Calculated properties

Task: estimate the transition-state theory on rev-vdW-DF2//r2SCAN+rVV10 result for the reaction N-H* + Ru(EtCp)2 → N-Ru(EtCp)* + EtCpH (Ru(EtCp)2 = bis(ethylcyclopentadienyl)ruthenium) at a full inhibitor layer of pinacolborane (bound by HBpin + H* → BC6H12O2* + H2; 1.7 per nm²) on amorphous Si₃N₄ surface with 4.3 NH₂ nm⁻² and 4.3 NH nm⁻² (supercell area 1.16 nm², p_gas = 10 Pa) (remark: not checked against measurements; its edge-sharing tetrahedra may be unusually reactive; one patch of a glass that a learned potential made; the slab has a lower form; with estimated vibrations).
Answer: kB T² d ln k/dT for the reaction from the adsorbed state at 250 °C 2.51 eV, log10 of the rate constant from the adsorbed state in s⁻¹ at 250 °C -11.3, log10 of the backward rate constant (s⁻¹) at 250 °C 10.1, Arrhenius activation energy for desorption of the gaseous product at 250 °C 0.87 eV, base-10 logarithm of the product desorption rate constant in s⁻¹ at 250 °C 10.0 and log10 γ (γ = reaction probability per collision) at 250 °C -24.7

Task: estimate the transition-state theory on r2SCAN+rVV10 result for the reaction Mo(CO)6 → Mo(CO)5* + CO* (and then CO leaves to the gas) on Cu(100) bearing 0.5 ML of fourfold-hollow Cl in a centred (2×2) arrangement (supercell area 1.01 nm², p_gas = 10 Pa) (remark: this method missed its lab check on sticking probabilities).
Answer: kB T² d ln k/dT for the reaction from the adsorbed state at 250 °C 1.45 eV, log10 of the attempt frequency for reaction from the adsorbed state in s⁻¹ at 250 °C 13.3, log10 of the rate constant from the adsorbed state in s⁻¹ at 250 °C -0.6, log10 of the backward rate constant (s⁻¹) at 250 °C 6.3 and log10 γ (γ = reaction probability per collision) at 250 °C -14.2

Q: What does transition-state theory on rev-vdW-DF2//r2SCAN+rVV10 give for the reaction O-H* + GaMe3 → O-GaMe2* + CH4 (GaMe3 = trimethylgallium) at a full inhibitor layer of (dimethylamino)trimethylsilane (bound by SiMe3(NMe2) + H* → SiC3H9* + C2H7N; 2.5 per nm²) on amorphous HfO₂ film surface with an areal OH density of 6.7/nm² (supercell area 1.19 nm², p_gas = 10 Pa) (remark: not checked against measurements; one patch of a glass that a learned potential made; with estimated vibrations)?
A: The kB T² d ln k/dT for the reaction from the adsorbed state at 250 °C is 0.51 eV, the log10 of the rate constant from the adsorbed state in s⁻¹ at 250 °C is 8.2, the log10 of the backward rate constant (s⁻¹) at 250 °C is -4.2 and the log10 γ (γ = reaction probability per collision) at 250 °C is -8.7.

Task: estimate the transition-state theory on rev-vdW-DF2//r2SCAN+rVV10 result for the reaction Mo(CO)6 → Mo(CO)5* + CO* on bare TiN(100) slab (supercell area 1.16 nm², p_gas = 10 Pa) (remark: this method missed its lab check on sticking probabilities; a higher saddle may lie on the way; an unconfirmed saddle).
Answer: kB T² d ln k/dT for the reaction from the adsorbed state at 250 °C 0.52 eV, log10 of the rate constant from the adsorbed state in s⁻¹ at 250 °C 8.7, log10 of the backward rate constant (s⁻¹) at 250 °C 2.0 and log10 of the forward rate per site in s⁻¹ at 250 °C, ignoring the reverse reaction 3.4

Task: estimate the transition-state theory on HSE06-D3(BJ)//r2SCAN+rVV10 result for the reaction O-H* + Ru(EtCp)(NC4H4) → O-Ru(EtCp)* + pyrrole (Ru(EtCp)(NC4H4) = (ethylcyclopentadienyl)(pyrrolyl)ruthenium) at a full inhibitor layer of (dimethylamino)trimethylsilane (bound by SiMe3(NMe2) + H* → SiC3H9* + C2H7N; 2.8 per nm²) on amorphous SiO₂ film surface with an areal OH density of 4.1/nm² (supercell area 1.45 nm², p_gas = 10 Pa) (remark: not checked against measurements; one patch of a glass that a learned potential made; the slab has a lower form; with estimated vibrations).
Answer: kB T² d ln k/dT for the reaction from the adsorbed state at 250 °C 0.82 eV, log10 of the rate constant from the adsorbed state in s⁻¹ at 250 °C 4.1 and log10 γ (γ = reaction probability per collision) at 250 °C -12.1

Task: estimate the transition-state theory on rev-vdW-DF2//r2SCAN+rVV10 result for the reaction [C8H19O3P]* + Ru(tmm)(CO)3 → [C8H19O3P]Ru(tmm)(CO)2* + CO (Ru(tmm)(CO)3 = tricarbonyl(trimethylenemethane)ruthenium) at a full inhibitor layer of octylphosphonic acid (bound by OctPO3H2 → PC8H18O3* + ½ H2; 5.7 per nm²) on clean (0001) surface of ruthenium (supercell area 1.57 nm², p_gas = 10 Pa) (remark: not checked against measurements; a structure isn't fully relaxed; an inhibitor lifts off the surface, over an unknown barrier; from a constrained structure, not a true saddle; with estimated vibrations).
Answer: kB T² d ln k/dT for the reaction from the adsorbed state at 250 °C 3.53 eV, log10 of the rate constant from the adsorbed state in s⁻¹ at 250 °C -21.5 and log10 γ (γ = reaction probability per collision) at 250 °C -37.3

Task: estimate the transition-state theory on HSE06-D3(BJ)//r2SCAN+rVV10 result for the reaction O-H* + MoCl5 → O-MoCl4* + HCl at a full inhibitor layer of (dimethylamino)trimethylsilane (bound by SiMe3(NMe2) + H* → SiC3H9* + C2H7N; 2.7 per nm²), less one molecule per cell, on a-MoO₃ surface (4.1 OH nm⁻²) representing the native oxide of molybdenum (supercell area 1.46 nm², p_gas = 10 Pa) (remark: not checked against measurements; from a constrained structure, not a true saddle; one patch of a glass that a learned potential made; the products lie above the transition state; with estimated vibrations).
Answer: kB T² d ln k/dT for the reaction from the adsorbed state at 400 °C 0.93 eV, log10 of the rate constant from the adsorbed state in s⁻¹ at 400 °C 6.3 and log10 γ (γ = reaction probability per collision) at 400 °C -2.8

Task: estimate the transition-state theory on optB88-vdW//r2SCAN+rVV10 result for the reaction O-H* + MoO2(acac)2 → O-MoO2(acac)* + Hacac (MoO2(acac)2 = bis(acetylacetonato)dioxomolybdenum) at a full inhibitor layer of (dimethylamino)trimethylsilane (bound by SiMe3(NMe2) + H* → SiC3H9* + C2H7N; 2.7 per nm²) on amorphous Al2O3 with 7.2 OH per nm² (1.11 nm² cell, gas at 10 Pa) (remark: not checked against measurements; from a constrained structure, not a true saddle; one patch of a glass that a learned potential made; the slab has a lower form; the true top may be higher; with estimated vibrations).
Answer: kB T² d ln k/dT for the reaction from the adsorbed state at 250 °C 1.24 eV, log10 of the rate constant from the adsorbed state in s⁻¹ at 250 °C -1.8, log10 of the backward rate constant (s⁻¹) at 250 °C 1.4 and log10 γ (γ = reaction probability per collision) at 250 °C -10.1